DFT results

* RbAgC2 (space group P4/mmm, no. 123), (110) surface plane, 9.5 Å thick layer: HSE06 valence band maximum below the vacuum level 5.6 eV
* SrMgRh4 (space group F-43m, no. 216), neutral point defect V_{Sr}, 24 atoms per supercell, pure elements as reference: MACE-MPA-0 (machine-learned potential) ΔE_f 2.7 eV
* IrPt2Zn (space group Cmmm, no. 65), neutral point defect V_{Pt}, supercell of 32 atoms: PBEsol average DOS within approximately ±0.4 eV of the Fermi level 0.747 states/eV per atom
* GaBP2 (space group P3m1, no. 156), neutral point defect B_{Ga} (site 1 of 2), supercell of 32 atoms: evGW0@r2SCAN theoretical max. energy gap near E_F 1.119 eV, theoretical energy of the lowest unoccupied state relative to the highest occupied state 1.119 eV
* Si8C7Ge (space group F-43m, no. 216), neutral point defect Si_{C} (site 1 of 2), 64 atoms per supercell, pure elements as reference: r2SCAN+rVV10 ΔE_f 2.5 eV
* HoCd2 (space group P6/mmm, no. 191): PBEsol net magnetic moment μ 1.2 μB/atom
* Ti2Rh (space group Cmcm, no. 63), neutral point defect V_{Ti} (next to 6 Rh and 8 Ti), supercell of 36 atoms: HSE06 average DOS within approximately ±0.4 eV of the Fermi level 0.585 states/eV per atom
* Pb5CdSe3Te3 (space group P3m1), Sb substituting for Te (site 3 of 3), 1 in 12: SevenNet-l3i5 (machine-learned potential) substitutional energy 1.0 eV
* BaY3Ru (space group Pmma): PBEsol mean atomic volume 32 Å^3/atom
* InGa3AlP5 (space group Cm, no. 8): HSE12 theoretical min. direct gap 2.401 eV
* Ag3Sn (space group I4/mmm, no. 139): r2SCAN average DOS within approximately ±0.4 eV of the Fermi level 0.267 states/eV per atom
* Ti4Co7Ge6 (space group Im-3m, no. 229), point defect Ga_{Co} (6-fold site), 1 of 14 replaced: PET-OMat-S (machine-learned potential) substitutional energy 2.5 eV